First-principles data

Mg2ScCl7 (C2/m)
functional: PET-MAD corrected by r2SCAN+rVV10
ΔH_fus per unit mass: 313 kJ/kg